optB88-vdW gives SnHfO$_4$ (tin hafnium oxide) (space group I4$_1$/a) a hole mass (harmonic mean over directions) of 2.261 m_e.